compound	symmetry	case	functional	calculated band gap [eV]	lab value
Te3 Zr1	Cmcm, #63	at p = 4.5 GPa	HSE06+D3(BJ)	0.00	Te3 Zr1 (monoclinic, P21/m) at ambient pressure: band gap 0 eV (a metal, no gap)
Bi-I	-	biaxial ε$_{∥}$ = +2%, (10-10) plane	TASK	0.00	unstrained Bi (R-3m): smallest direct gap 0.01 eV (0 K, L-point gap of a semimetal, indirect band overlap)
C4H10N2O4	Pccn	+2% biaxial strain in the (010) plane	HISS	7.92	-
CuNCO	P21/m	+1.5% biaxial strain in the (001) plane	evGW@r²SCAN	5.71	-
S7 Se1 Sn2 Ta2	P3m1, #156	at p = 0.5 GPa	r²SCAN+D3(BJ)	0.00	-
C$_{2}$H$_{6}$Hg	P2$_{1}$/c, #14	-	rVV10	3.88	-
Rb1 Te1	P-62m, #189	at p = 2 GPa	PBEsol	0.20	-
C17 Fe5 O16 Pt1	P-1, #2	-	HSE06+D3	2.58	-